Calculated properties

* B3 aluminum antimonide, temperature: 100: r2SCAN+rVV10 c-axis lattice thermal conductivity at 100 K from the Boltzmann transport equation with r2SCAN 226.29 W/m-K
* Sr4Dy4AgCu2AuTe6Se6 in Pm, temperature: 100: r2SCAN+rVV10 c-axis lattice thermal conductivity at 100 K from the Boltzmann transport equation with r2SCAN 1.38 W/m-K